Calculated properties

ωB97X-D3(BJ) run on gaseous RhCp(CO)(CNMe)⁻, doublet, anion of: carbonyl(cyclopentadienyl)(methyl isocyanide)rhodium finished: Hirshfeld spin population on the carbonyl ligand = 0.01, Hirshfeld spin population on the methyl isocyanide ligand = 0.57